First-principles data

formula  system  functional  remark  ETS relative to neutral DB + H₂(g) [eV]
an N dangling bond (backed by two Ga and one Al) near the interface of SiO2 on the polar faces of Al0.25Ga0.75N  0.8 Å into the Al0.25Ga0.75N from interface 2, the N face, (000-1), of Al0.25Ga0.75N against SiO2, total charge 0, reaction: N• + H2 → N-H + H  r²SCAN+rVV10  one path at one site in one model; the top is that of the reactants' approach, before the bond breaks; not checked against measurements  0.45